RbNaMg2F6 (Cmc2_1, No. 36) by r2SCAN meta-GGA -> volume 13 Å³ per atom